Computed values

Q: What does DFT (PBEsol) give for Ca3Fe2CuO6 [C2/m]?
A: The heat of formation is -2.0 eV atom⁻¹.

Task: estimate the PET-MAD-S 1.6 (machine-learned potential) result for ordered Cs0.5Li2.5Bi [P3m1].
Answer: heat of formation -0.6 eV atom⁻¹

Q: What does r2SCAN+D3(BJ) give for BeMgCd2Se4 [P-42m]?
A: The heat of formation is -0.9 eV atom⁻¹.

Q: What does PBEsol+SOC give for ScTiZn [P4/nmm] (remark: doubtful: it includes the strain energy of another functional's geometry)?
A: The heat of formation is -0.2 eV atom⁻¹.

Q: What does AM05 give for AgIn2 [P4/mmm]?
A: The heat of formation is 0.0 eV atom⁻¹.

Q: What does r2SCAN meta-GGA give for HgSb2Se2Cl2 [C2/m]?
A: The heat of formation is -0.5 eV atom⁻¹.

Q: What does PET-MAD-S 1.6 (machine-learned potential) give for Pb3SnTe4 [P4/mmm]?
A: The heat of formation is -0.5 eV atom⁻¹.

Task: estimate the r2SCAN meta-GGA result for MgAl2O4 [R3m].
Answer: heat of formation -3.2 eV atom⁻¹
In the lab, MgAl2O4 (Fd-3m) shows a formation enthalpy of -3.4208 eV/atom (298 K).

Q: What does optB88-vdW give for Ta2Rh2In [I4/mmm] (remark: doubtful: it includes the strain energy of another functional's geometry)?
A: The heat of formation is -0.4 eV atom⁻¹.

Q: What does vdW-DF-cx give for Sr2Ir3Au [R-3m]?
A: The heat of formation is -0.3 eV atom⁻¹.

Q: What does r2SCAN meta-GGA give for ScGaN2 [Pmm2]?
A: The heat of formation is -1.1 eV atom⁻¹.

Task: estimate the r2SCAN meta-GGA result for AlVO4 [Fd-3m].
Answer: heat of formation -2.7 eV atom⁻¹

Task: estimate the DFT (PBEsol) result for TiAl5 [P6322].
Answer: heat of formation -0.2 eV atom⁻¹

Task: estimate the HSE06 hybrid DFT result for TaTiNbAu [P4mm].
Answer: heat of formation -0.1 eV atom⁻¹

Task: estimate the DFT-LDA result for ordered CsSr0.5Ca0.5Br3 [Fm-3m] (remark: doubtful: it includes the strain energy of another functional's geometry).
Answer: heat of formation -2.3 eV atom⁻¹

Task: estimate the DFT-LDA result for ScPd5Al4 [P4/mmm].
Answer: heat of formation -0.9 eV atom⁻¹